* AlCl3 on hydroxylated m-HfO2 (-111) with 2.3 on-top OH, 2.3 bridging OH and 2.3 co-adsorbed H2O molecules per nm², non-dissociative adsorption, θ = 0.76 nm⁻²: rev-vdW-DF2//r²SCAN+rVV10 (remark: not checked against measurements; a bond of the surface opens) adsorption energy referenced to half a gas-phase Al2Cl6 molecule -1.93 eV
* bare Pt(111) surface, O atom (in CO; bonded to C) of the adsorbed product of the step Ru(dmbd)(CO)3 → Ru(dmbd)(CO)2* + CO* (dmbd = 2,3-dimethylbutadiene), adsorbate coverage of 0.94 per nm²: r²SCAN on r²SCAN+rVV10 geometries (remark: the program warned about the relaxation's electronic state; the product may have lower forms) net Bader charge of the oxygen atom in the ground state -1.09 e, Bader atomic charge q(O) in the core-hole final state, hole charge counted -0.71 e, Bader electrons gained by the adsorbate upon core-hole creation (overestimates the charge transfer) 0.89
* MgO in the B1 (NaCl) phase, (001) film at 0% biaxial strain, space group Fm-3m: r²SCAN+rVV10 (remark: not checked against measurements) mean Mg–X distance (X = bonded atom) 2.093 angstrom, minimum bond length around Mg 2.093 angstrom, effective co-ordination number of magnesium 6, maximum Mg displacement from the ideal position 0.00 angstrom, maximum O displacement from the ideal position 0.00 angstrom
* gaseous IrO2F2⁺, singlet, cation of: difluorodioxoiridium: PBE0-D3(BJ)//ωB97X-D3(BJ) electronic energy of the triplet state with respect to the singlet state 0.32 eV
* amorphous In-Zn oxide (In:Zn = 1:5), O atom (of a hydroxyl; neighbours Zn at 1.98 Å (which has 4 O), Zn at 2.00 Å (4 O), Zn at 2.13 Å (4 O); H at 0.968 Å; 0.97 Å from the defect) at interstitial H (charge +1; as a hydroxyl; nearest metals Zn at 2.5 Å, Zn at 2.5 Å, Zn at 2.6 Å, Zn at 2.7 Å and Zn at 2.8 Å): r²SCAN ΔSCF (remark: a learned potential made the glass; includes a lasting rearrangement of the glass; without the cell's charged background, about 0.2 eV higher per unit of positive charge) EB(O 1s) − ⟨EB(O 1s, defect-free film)⟩ 2.48 eV
* an isolated pair of neutral N and Bi atoms, lowest electronic state found, relative to the separate atoms: scalar-relativistic PBE0 (remark: not checked against measurements; lacks spin-orbit coupling, which matters here) interaction energy at a separation of 1.4 Å 7.833 eV, interaction energy at a separation of 1.5 Å 2.840 eV, interaction energy at a separation of 1.6 Å -0.101 eV, interaction energy at a separation of 1.8 Å -2.398 eV, interaction energy at a separation of 2 Å -2.516 eV
* bond-breaking step that turns adsorbed CH3I into adsorbed CH3 plus iodine adatom on N/Ti-terminated TiN(100): RPBE//rev-vdW-DF2 (remark: not checked against measurements) ΔEr (each adsorbed species calculated separately) -1.46 eV
* hydrogenated a-SiCN containing 39 atom % H (Si36N22C28H54 supercell), reaction Si-H + H2S → Si-SH + H2 of one molecule with one Si-H bond, at one 1.5 Å bond picked as typical, with the attacked Si bonded to 1 H, 1 N and 2 C, and the leaving H to 1 Si, at the transition state: r²SCAN+rVV10 (remark: the glass is a bond-switching model) Bader charge on Si at the site of attack 2.67 e, atoms-in-molecules (AIM) net charge of the leaving hydrogen -0.49 e, Bader charge of the sulfur from the molecule -0.37 e, QTAIM charge of the transferred H atom 0.21 e
* O-deficient site (V_O) with added N close to the a-Al2O3/a-In3GaZn2O8 interface, 0.4 Å from interface 1 on the amorphous Al2O3 side: DFT-HSE06 (remark: one site in one model) total spin moment in charge state -1 0.00 Bohr magnetons, nearest-neighbor distance of the N atom, to Al, charge state -1 1.83 angstrom, net atomic charge on the N atom from IAO population analysis, charge state -1 -1.13 e
* gas-phase dissociation AlMe(SiMe3) → AlMe + SiMe3: CCSD(T)//ωB97X-D3(BJ) (remark: not checked against measurements) 0 K bond dissociation energy 1.38 eV
* reaction MoO(NH)(OH)* → Mo(NH)(OH)* + O* on β-Mo2N(001): non-spin-polarized r²SCAN+rVV10//rev-vdW-DF2 (remark: the same calculation in rev-vdW-DF2 missed its lab check; these minima needn't be the lowest) forward energy barrier measured from the nearest reactant-side minimum along the reaction path 0.741 eV, reverse barrier from the local minimum just after the transition state 0.302 eV
* W solute at the Σ9(221)[1-10] STGB in fcc Rh, Rh-site substitution, d = 3.6 Å from the GB plane, GB area per solute 0.87 nm²: DFT-r2SCAN (remark: this method missed its lab check) solute binding energy relative to a substitutional site in bulk Rh, negative if bound -0.17 eV
* gas-phase reaction Ru(EtCp)(dmpd) + C6H5OH → Ru(OC6H5)(dmpd) + EtCpH, second reactant: a molecular model of a phenolic hydroxyl; surface modeled: an oxidised carbon mask, or a resist; EtCpH: 1-ethylcyclopentadiene, dmpd: 2,4-dimethylpentadienyl: r²SCAN-D4//ωB97X-D3(BJ) (remark: not checked against measurements) H(products) − H(reactants) at 298 K 177.1 kJ mol⁻¹
* amorphous HfO2 on monolayer MoS2, Hf atom (bonded to 5 O at 1.93 to 2.42 Å and 1 S at 2.92 Å; 1.4 Å into the amorphous HfO2 from the interface) in a stack: r²SCAN ΔSCF on HSE06+D3(BJ) geometries (remark: atoms' shifts narrowly missed their lab check; one small model of the interface; the frozen core made Hf's shifts 21% too large in test molecules) EB − ⟨EB⟩ for Hf 4f (average taken inside the amorphous HfO2) -0.17 eV
* c-[C(C(C)(CH2))CCC(CH3)(O)CHCH] adsorbed on Ru(10-11): RPBE//rev-vdW-DF2 (remark: the same calculation in rev-vdW-DF2 missed its lab check) energy of formation from CH4(g), H2O(g) and H2(g) 12.82 eV
* an isolated pair of neutral Y and Cd atoms, lowest electronic state found, spin-unrestricted: scalar-relativistic r²SCAN 2M_S at R = 1.3 Å 3, 2M_S at R = 1.4 Å 3, 2M_S at R = 1.5 Å 3, 2M_S at R = 1.6 Å 3, 2M_S at R = 1.8 Å 3, 2M_S at R = 2 Å 3